Relaxed structures from a DFT study of these cases:
- the reaction Pd* + Cl* + H2(g) → PdH* + HCl(g) at a top Pd atom (originally bonded to 4 Cl) on α-PdCl2(110)
- the reaction PdH* + Cl* → Pd vacancy + PdHCl(g) at a top Pd atom (originally bonded to 4 Cl) on α-PdCl2(110)
- the reaction Pd* + 2 Cl* → Pd vacancy + PdCl2(g) at a top Pd atom (originally bonded to 4 Cl) on α-PdCl2(110)
- the reaction Pd* + 2 Cl* + H2(g) → Pd vacancy + PdHCl(g) + HCl(g) at a top Pd atom (originally bonded to 4 Cl) on α-PdCl2(110)
- the vacancy left by removing a top Pd atom (originally bonded to 4 Cl) and 2 Cl on α-PdCl2(110)
- the etch reaction PdCl2(s) + H2(g) → PdHCl(g) + HCl(g) of bulk PdCl2 (Pnnm)
- a top Pd atom (originally bonded to 4 Cl) carrying 1 H (the surface has 1 Cl fewer) on α-PdCl2(110)

They can include metastable forms and reference structures, such as a clean host or a free molecule. Learned potentials proposed many of the starting structures, and made any amorphous part.

A slab (47 Cl, 1 H and 24 Pd atoms), relaxed in r2SCAN+rVV10 with the first 20 atoms held:
72
Lattice="13.2985 0 0 6.4494 11.6299 0 0 0 30" pbc="T T F"
Cl 9.604 1.729 6
Cl 7.892 4.637 6
Cl 6.179 7.544 6
Cl 17.766 10.452 6
Cl 6.134 1.641 6.928
Cl 4.422 4.548 6.93
Cl 16.008 7.456 6.928
Cl 14.296 10.364 6.93
Pd 11.44 0.853 7.105
Pd 3.921 2.296 7.088
Pd 9.727 3.76 7.105
Pd 15.507 5.203 7.088
Pd 8.015 6.668 7.105
Pd 13.795 8.111 7.088
Pd 6.303 9.575 7.104
Pd 12.083 11.018 7.088
Cl 3.413 0.039 7.16
Cl 1.701 2.946 7.162
Cl 13.287 5.854 7.16
Cl 11.575 8.761 7.162
Cl 0.017 -0.001 8.15
Cl 11.594 2.901 8.161
Cl 9.882 5.809 8.161
Cl 8.179 8.721 8.151
Cl 8.528 1.085 9.52
Cl 6.809 4.007 9.52
Cl 5.136 6.933 9.503
Cl 16.726 9.834 9.503
Cl 14.989 6.857 10.434
Cl 5.114 1.041 10.461
Cl 3.399 3.952 10.46
Cl 13.277 9.76 10.461
Pd 10.408 0.247 10.582
Pd 2.897 1.695 10.579
Pd 8.673 3.136 10.583
Pd 14.481 4.602 10.582
Pd 6.986 6.057 10.582
Pd 12.771 7.505 10.582
Pd 5.294 8.98 10.574
Pd 11.06 10.416 10.579
Cl 13.979 2.349 10.705
Cl 12.261 5.25 10.703
Cl 10.557 8.161 10.706
Cl 8.844 11.07 10.696
Cl 7.164 8.111 11.635
Cl 18.739 11.036 11.634
Cl 10.534 2.294 11.664
Cl 8.836 5.173 11.663
Cl 7.468 0.47 13.034
Cl 5.754 3.377 13.034
Cl 4.129 6.329 12.953
Cl 15.71 9.247 12.954
Cl 3.945 0.352 14.01
Cl 2.345 3.331 14.026
Pd 13.504 4.302 14.021
Cl 14.241 6.416 13.972
Pd 12.034 6.797 14.021
Pd 17.577 8.381 14.013
Cl 12.223 9.138 14.026
Pd 1.748 1.106 14.067
Pd 7.62 2.518 14.092
H 11.919 5.046 14.07
Pd 5.958 5.445 14.052
Pd 9.988 9.696 14.066
Pd 15.823 11.275 14.053
Cl 12.868 2.006 14.187
Cl 9.719 7.354 14.187
Cl 7.757 10.43 14.193
Cl 6.102 7.489 15.128
Cl 17.68 10.408 15.128
Cl 9.45 1.649 15.205
Cl 7.747 4.54 15.205

A molecule (1 Cl, 1 H and 1 Pd atoms), relaxed in r2SCAN+rVV10:
3
pbc="F F F"
Pd -0.316 -0.847 0.086
H 0.715 -0.373 -0.879
Cl -0.399 1.22 0.793
